{"formula": "AuPt2Hf(110)", "sg": "P4/mmm", "case": "12.2 Å film", "xc": "HSE06", "remark": "doubtful: it includes the strain energy of another functional's geometry", "surface energy σ [J/m^2]": 1.43}
{"formula": "PtSr2H6", "sg": "Cmce", "case": "neutral H self-interstitial (H_i), 36-atom cell", "xc": "MGGAC", "remark": "doubtful", "total spin magnetic moment of the cell [Bohr magnetons]": 0.336, "maximum spin magnetic moment on a single atom [Bohr magnetons]": 0.101}
{"formula": "Pd2S3", "sg": "Pmmn", "case": "2D form, 1 layer", "xc": "rVV10", "ionization potential (IP) [eV]": 5.14}
{"formula": "Sr4SeTe3", "sg": "Cmmm", "xc": "r2SCAN", "remark": "doubtful", "electron effective mass [m_0]": 0.36}
{"formula": "GaIn2Fe13", "sg": "Amm2", "xc": "r2SCAN", "theoretical density [g/cm3]": 8.178, "nearest-neighbor distance averaged over all atoms [angstrom]": 2.496, "a [angstrom]": 8.334, "b-axis lattice constant [angstrom]": 5.841, "unit cell dimension c [angstrom]": 8.555, "mean interatomic distance between gallium and its 14 nearest neighbouring atoms [angstrom]": 2.759}
{"formula": "AlCuF6", "sg": "R-3", "case": "neutral Al-site vacancy (V_Al), 32-atom cell, from the pure elements", "xc": "r2SCAN+D3(BJ)", "remark": "doubtful: it includes the strain energy of another functional's geometry", "E_f [eV]": 18.13}
{"formula": "BiIn2Se", "sg": "Fddd", "xc": "PET-OMat-S (machine-learned potential)", "volume per atom [Å³ per atom]": 28.9}
{"formula": "AuNb3(110)", "sg": "P4/mmm", "case": "11.9 Å film", "xc": "WC", "electronic density of states near the Fermi level (within about 0.2 eV) [states/eV per atom]": 0.952}
{"formula": "Cd3Mg2S2Se3(010)", "sg": "Cm", "case": "8.4 Å film", "xc": "HISS", "ionization potential (IP) [eV]": 6.99}
{"formula": "Nb2TaSc3C6", "sg": "C2/m", "xc": "PET-MAD-S 1.6 (machine-learned potential)", "B_0 [GPa]": 213}
{"formula": "Nb2Ta3", "sg": "I4/mmm", "xc": "rev-vdW-DF2", "electronic density of states near the Fermi level (within about 0.4 eV) [states/eV per atom]": 1.387}
{"formula": "Ti2AlC MAX phase", "sg": "P63/mmc", "xc": "BEEF-vdW", "electronic density of states near the Fermi level (within about 0.4 eV) [states/eV per atom]": 0.410}
{"formula": "Mn4CrNb5(110)", "sg": "P4/mmm", "case": "8.6 Å film", "xc": "AM05", "net magnetization [μ_B/atom]": 0.45}
{"formula": "FeZr3N", "sg": "Cmcm", "xc": "PBEsol", "lowest q = 0 optical phonon frequency ν_opt (minus sign if imaginary) [cm^-1]": 113.0}
{"formula": "Ti4Ga2CN", "sg": "P-3m1", "case": "Pb substituting for Ti (next to 3 C), 1 in 16", "xc": "AM05", "electronic density of states near the Fermi level (within about 0.4 eV) [states/eV per atom]": 0.431}
{"formula": "Mn3Ni2O8", "sg": "C2/m", "xc": "N12", "maximum spin magnetic moment on a single atom [Bohr magnetons]": 2.551}
{"formula": "rhombohedral LaAlO3", "sg": "R-3c", "case": "Er substituting for La, 1 in 8", "xc": "PBEsol", "a [angstrom]": 5.342, "unit cell dimension c [angstrom]": 13.00, "mean dopant-site bond length (CN = 12) [angstrom]": 2.635, "relative variation of the volume per atom [%]": -0.807}
{"formula": "SiSe2", "sg": "C2/m", "xc": "DD-RSH-CAM", "calculated largest energy gap near the Fermi level [eV]": 3.825, "calculated gap between the highest occupied and lowest unoccupied levels [eV]": 3.825, "measured": "SiSe2 (phase not stated): band gap 2.4 eV"}
{"formula": "In2ScYN4(110)", "sg": "P4mm", "case": "4.7 Å film", "xc": "HSE12s", "ionization potential (IP) [eV]": 4.15}
{"formula": "AlIrO4", "sg": "Cmmm", "xc": "r2SCAN", "a [angstrom]": 6.223, "b-axis lattice constant [angstrom]": 6.293, "unit cell dimension c [angstrom]": 3.011, "theoretical density [g/cm3]": 7.976, "nearest-neighbor distance averaged over all atoms [angstrom]": 1.910, "mean interatomic distance between iridium and its 6 nearest neighbouring atoms [angstrom]": 1.946}
{"formula": "Hf2In2O7", "sg": "C2/m", "xc": "r2SCAN", "a [angstrom]": 6.760, "b-axis lattice constant [angstrom]": 9.055, "unit cell dimension c [angstrom]": 5.475, "theoretical density [g/cm3]": 7.027, "nearest-neighbor distance averaged over all atoms [angstrom]": 1.985, "β (conventional cell) [degrees]": 99.84}
{"formula": "Al5In3N8", "sg": "Cm", "xc": "r2SCAN", "a [angstrom]": 12.02, "b-axis lattice constant [angstrom]": 3.249, "unit cell dimension c [angstrom]": 11.38}
{"formula": "Au3Mg2Ca3", "sg": "P6_3/mcm", "case": "neutral Mg-on-Ca antisite (Mg_Ca), 32-atom cell", "xc": "AM05", "electronic density of states near the Fermi level (within about 0.4 eV) [states/eV per atom]": 0.522}
{"formula": "La2H5(110)", "sg": "I4_1/amd", "case": "3.9 Å film", "xc": "PBEsol", "geometric slab thickness excluding atomic radii [angstrom]": 2.345, "shortest interatomic distance [angstrom]": 2.281}